Simulation summary

When one impact of a neutral 15 eV Ar atom on monolayer of WSe2 (incident along the normal, on a line that passes 0.51 Å from Se at the top and 1.48 Å from W 1.7 Å below the top, slab at 0 K, depths below the host's highest atom, negative above it) is calculated with r2SCAN molecular dynamics (remark: one trajectory, not a mean), the shortest projectile–atom distance in the 56.8 fs snapshot is 2.63 angstrom, the shortest projectile–atom distance in the 71.9 fs snapshot is 2.73 angstrom, the shortest projectile–atom distance in the 86.4 fs snapshot is 3.06 angstrom, the shortest projectile–atom distance in the 100.4 fs snapshot is 3.50 angstrom and the shortest projectile–atom distance in the 114.4 fs snapshot is 3.97 angstrom.
When one impact of a neutral 25 eV Ar atom on β-Si3N4(0001) with 6.0 NH2 and 6.0 NH per nm² (incident along the normal, on a line that passes 1.55 Å from H 0.1 Å above the top and 0.40 Å from H 0.8 Å below the top, slab at 0 K, depths below the host's highest atom, negative above it) is calculated with r2SCAN molecular dynamics (remark: one trajectory, not a mean), the shortest projectile–atom distance in the 37.1 fs snapshot is 2.09 angstrom, the shortest projectile–atom distance in the 54.4 fs snapshot is 2.16 angstrom, the shortest projectile–atom distance in the 91.4 fs snapshot is 2.21 angstrom, the shortest projectile–atom distance in the 119.8 fs snapshot is 2.20 angstrom, the shortest projectile–atom distance in the 160.8 fs snapshot is 2.41 angstrom and the shortest projectile–atom distance in the 186.6 fs snapshot is 3.11 angstrom.